DFT results

Task: estimate the HSE06 result for a ruthenium atom occupying a niobium lattice site in B-Nb₂O₅ (space group C2/c) (remark: less sure for a partly filled d or f shell; the host's gap is unsure).
Answer: transition level above valence band (+1/0) 1.28 eV, transition level below conduction band (+1/0) 2.90 eV, transition level above valence band (0/-1) 2.33 eV, transition level below conduction band (0/-1) 1.84 eV, transition level above valence band (-1/-2) 2.94 eV and transition level below conduction band (-1/-2) 1.24 eV

Task: estimate the r²SCAN+rVV10 result for HNEt2 adsorbed on hydroxylated monoclinic ZrO2(-111), with 4.5 bridging OH per nm² (intact molecule, surface coverage 0.75 nm^-2).
Answer: shortest bond from adsorbate N to surface Zr 2.47 Å, largest change in C-N bond length on adsorption 0.025 Å and largest change in C-H bond length on adsorption -0.015 Å

Q: What does LAK on r²SCAN geometries give for an In atom (bonded to 4 O; to 5 O without the defect; 2.13 Å from the defect) at an O vacancy (charge +2; the missing O was bonded to 2 In and 1 Ga; nearest metals In at 2.1 Å, In at 2.2 Å, Ga at 2.2 Å, In at 3.2 Å and In at 3.9 Å) in amorphous In-Ga-Zn oxide (In:Ga:Zn = 4:1:1) (remark: such values missed their lab check, which had only other elements; a learned potential made the glass)?
A: The quadrupole coupling C_Q of ¹¹⁵In is 292 MHz.

Q: What does HSE06-D3(BJ)//r²SCAN+rVV10 with a ωB97M-V cluster correction give for the reaction Ge2H6(g) → GeH3* + GeH3* (dissociative adsorption) at two bonded surface atoms (bare Si and bare Si) on otherwise hydrogen-terminated Si(110) surface (surface cell area 1.25 nm²) (remark: r2SCAN+rVV10 missed its lab check on barriers; other bonds change too; the product isn't quite the equation's)?
A: The reverse barrier is 1.30 eV.